Calculated properties

r2SCAN+D3(BJ) run on Cu2TeI5Br in P1 finished: calculated band gap = 1.21 eV
DFT-r2SCAN run on barium mercury germanide (Ba2HgGe) in Fm-3m finished: density = 6.634 g/cm³, mean distance to the nearest neighbour = 3.545 Å, lattice constant a = 8.186 Å, mean distance from the Ba site to its 8 nearest neighbours = 3.545 Å
DFT-PBEsol run on Ti-Mo compound Ti4Mo in C2/m finished: volume = 16.2 Å³/atom
DFT-PBEsol run on tantalum germanide (TaGe2) in Fddd finished: lowest optical phonon at the zone centre (negative if imaginary) = 95.11 cm⁻¹
r2SCAN+rVV10 run on TiW3S6Te2 in P3m1 finished: density of states within about 0.4 eV of the Fermi level = 0.172 states/eV per atom
DFT-HSE06 run on Sc3In in P63/mmc, on the lattice of Ti3In (remark: without LO-TO splitting) finished: highest zone-center phonon = 336 cm-1
DFT-HSE06 run on Mg-Zr-Ir-Rh compound MgZrIrRh in F-43m, in the MgTiIrRh lattice finished: density of states within about 0.2 eV of the Fermi level = 0.090 states/eV per atom
PET-OMAD-S (machine-learned potential) run on t-HfO2, external pressure of 7.5 GPa finished: bulk modulus = 239 GPa [experimental value: HfO2 (PbCl2 type, Pnma) at ambient pressure: bulk modulus 340 GPa]
DFT-HSE06 run on ordered In0.6Ga0.4Sb in I-4m2 finished: calculated smallest direct gap = 0.324 eV
HISS run on Co-Cu compound CoCu2 in P-62m finished: volume = 12.5 Å³/atom
G0W0+BSE run on Rb2NaScCl6 in Fm-3m, on the lattice of Rb2NaAlCl6 finished: binding energy of the lowest direct exciton = 1.759 eV, energy of the lowest bright exciton = 6.499 eV, onset of strong absorption (10 per μm) = 6.324 eV, reflectance at 589 nm = 6.942 %, refractive index at 589 nm = 1.716
PBEsol+DMFT run on ordered Ti1.5Zr1.5Au in R32 (remark: doubtful: differences from other cells or methods may come from unequal k-meshes, smearings or other settings) finished: mass enhancement of the quasiparticles = 1.137
M06-HF run on MgSnPAs in I2_12_12_1 finished: calculated smallest direct gap = 5.521 eV
DFT-r2SCAN run on ordered Mg0.25Hg0.75S0.25Se0.5Te0.25 in Cm, -1.2% equibiaxial strain in (100) finished: longest distance from Te to its first shell of neighbours = 2.806 Å, strain normal to the (100) plane = 1.066 %
DFT-HSE06 run on tantalum sulfide (TaS) in R-3m finished: lowest optical phonon at the zone centre (negative if imaginary) = 121.3 cm⁻¹
GW (G0W0@HSE06) run on ordered Sn0.625Si0.375 in P-43m finished: calculated band gap = 0.43 eV
DFT-r2SCAN run on PtPbF6 in R-3 finished: lowest optical phonon at the zone centre (negative if imaginary) = 80.20 cm⁻¹
DFT (LDA) run on Co-Pt-Ni compound CoPt2Ni in P2/m finished: magnetic moment = 0.76 μB/atom
DFT-HSE06 run on nickel germanide (NiGe) in P4/nmm, -4.5% (110) biaxial strain, out-of-plane dimension fixed (remark: without LO-TO splitting) finished: highest zone-center phonon = 360 cm-1
SCAN run on InB5P4As2 in P3m1 finished: density of states within about 0.4 eV of the Fermi level = 0.139 states/eV per atom
DFT-r2SCAN run on potassium cobalt telluride (KCoTe2) in R3m finished: lowest optical phonon at the zone centre (negative if imaginary) = 89.44 cm⁻¹
vdW-DF2 run on chalcopyrite ZnGeP2 in I-42d finished: calculated smallest direct gap = 0.454 eV [experimental value: smallest direct gap 2.37 eV (chalcopyrite, 300 K, A transition, pseudodirect material)]
vdW-DF-cx run on CdNiC2O6 in R-3 (remark: doubtful: it includes the strain energy of another functional's geometry) finished: formation energy = -1.31 eV/atom
revM11 run on RbK2ScCl6 in R-3 finished: calculated band gap = 10.69 eV